Q: What does EAM (force field) give for TaW (Cmmm) (-1.5% uniaxial strain along [001])?
A: The energy relative to the unstrained cell is 3.427 meV/atom and the uniaxial stress, positive in tension is -4.332 GPa.

Q: What does SevenNet-0 (machine-learned potential) give for Ba3Ti2SnO9 (Cmmm) (+1.5% biaxial strain in the (010) plane, other dimensions held)?
A: The energy relative to the unstrained cell is 6.881 meV/atom and the mean in-plane stress, positive in tension is 5.190 GPa.

Task: estimate the rev-vdW-DF2 result for cubic BaMoO₃ (+2% biaxial strain in the (110) plane).
Answer: energy relative to the unstrained cell 9.892 meV/atom and mean in-plane stress, positive in tension 6.156 GPa

Q: What does rVV10 give for ScGe₂GaTe₅ (P3m1) (+1% biaxial strain in the (0001) plane) (remark: doubtful)?
A: The energy relative to the unstrained cell is 0.711 meV/atom.

Q: What does GGA-PBE give for Ta₂VN₃ (P6̄) (-2.25% biaxial strain in the (0001) plane, other dimensions held)?
A: The energy relative to the unstrained cell is 26.11 meV/atom and the mean in-plane stress, positive in tension is -17.42 GPa.

Task: estimate the GGA-PBE result for a 2D form of ordered Ge₀.₅Sn₀.₅Se₂ (+0.8% biaxial strain in its plane).
Answer: energy relative to the unstrained cell 1.255 meV/atom and mean in-plane stress, positive in tension 0.637 N/m

Task: estimate the revPBE result for rutile tin dioxide (+1.5% uniaxial strain along [001]).
Answer: energy relative to the unstrained cell 2.210 meV/atom and uniaxial stress, positive in tension 3.542 GPa

Task: estimate the GGA-PBEsol result for Sc2In2AlN5 (R3m) (+1.2% biaxial strain in the (0001) plane).
Answer: energy relative to the unstrained cell 4.498 meV/atom and mean in-plane stress, positive in tension 5.366 GPa